Computed values

compound	space group	system	method	calculated energy gap [eV]	lab value
NiPt3Si4	Pm	-	PBEsol	0.00	-
rammelsbergite (nickel diarsenide)	Pnnm, No. 58	(100) slab, t_film = 11.8 Å	LDA	0.00	bulk NiAs2 (β, rammelsbergite, marcasite type, Pnnm): band gap = 0.05 eV (ceramic, thermal gap, approximate, from data at 400-500 K, resistivity vs temperature)
ordered Ba0.8Ca0.2Te	-	(11-20) slab, roughly 10 Å in thickness, a {110} face of the cubic parent, outermost barium substituted with lead	HISS	1.50	-
Nb5Pd4Au(110) slab	P4/mmm, No. 123	t_film = 3.9 Å	PBEsol	0.00	-
Hf2ZrMo3N6	P-62m, No. 189	-	vdW-DF-C09	0.00	-
K2PuCl6	C2/m, No. 12	-	HSE06	3.00	-
Mg2HfTi3O10	Cm	-	HSE06	4.59	-
ordered RbAlSe0.5S1.5	P1, No. 1	-	HSE06	4.14	-
Ca3Pd4Sn2(010) slab	C2/m, No. 12	t_film = 4.5 Å	HISS	0.00	-
La4RuIr(010) slab	Cmmm, No. 65	t_film = 14.2 Å	HSE06	0.00	-
MgCd2SSe2	P3m1	-	r2SCAN-L	0.68	-
SrCl4(100) slab	P-1, No. 2	t_film = 15.3 Å	PBEsol	2.56	-